| Crystal | Space group | Case | Method | Vacuum work function [eV] | lab value |
|---|---|---|---|---|---|
| CaCu2Si | P63/mmc | (0001)-oriented surface | DFT (r2SCAN) | 2.7 | - |
| LaB5C | P4mm | (110) surface | DFT (r2SCAN) | 2.6 | - |
| ScTiAs | I4/mmm | (001)-oriented surface | DFT (r2SCAN) | 2.5 | - |
| Cr3Al2C | P4132 | (110)-oriented surface, spin-paired calculation | DFT (r2SCAN) | 4.4 | - |
| TaW4 | I4/m | (501)-oriented surface | DFT (r2SCAN) | 4.2 | - |
| GdCo2Si2 | I4/mmm | (001) surface | DFT (r2SCAN) | 2.7 | - |
| KMo3Te3 | P63/m | (21-30)-oriented surface | r2SCAN+rVV10 | 3.6 | - |
| orthorhombic Ni2Si | - | (101)-oriented surface, spin-paired calculation | DFT (r2SCAN) | 5.0 | Ni2Si (Pnma): work function 4.94 eV |
| Zr3CuO | Cmcm | (001)-oriented surface | DFT (r2SCAN) | 3.0 | - |
| Tb2Zn2Ga3 | Cmcm | (021)-oriented surface | DFT (r2SCAN) | 3.8 | - |
| Y2Ni2Al | Immm | (001)-oriented surface, spin-paired calculation | DFT (r2SCAN) | 2.4 | - |
| A15 Nb3Al | - | (310)-oriented surface | DFT (r2SCAN) | 4.0 | - |
| Ta3Nb2Ge4 | P21/c | (11-3)-oriented surface | DFT (r2SCAN) | 4.3 | - |
| YPt4In4 | P63/mmc | (0001) surface | DFT (r2SCAN) | 4.4 | - |
| Li8Hg | I4/mmm | (100)-oriented surface | DFT (r2SCAN) | 2.9 | - |
| Zr5InBi3 | P63/mcm | (11-20)-oriented surface | DFT (r2SCAN) | 3.7 | - |
| FeAs3O9 | Cc | (010)-oriented surface | r2SCAN+U | 7.8 | - |
| LiMg2Ag2 | Cmcm | (100) surface | DFT (r2SCAN) | 3.9 | - |
| TiGeSi | Cmcm | (131)-oriented surface | DFT (r2SCAN) | 4.5 | - |
| CuSb | P63/mmc | (10-10)-oriented surface | DFT-PBEsol | 4.4 | - |
| HfZrN | Pmn21 | (120)-oriented surface | DFT (r2SCAN) | 3.0 | - |
| Ti2GeC MAX phase | P63/mmc | (10-10)-oriented surface | DFT (r2SCAN) | 4.0 | - |
| LaPdCuSi2 | I-4m2 | (112)-oriented surface | DFT (r2SCAN) | 3.9 | - |
| Pd7Au4Hg | P-1 | (001)-oriented surface | RPBE | 5.1 | - |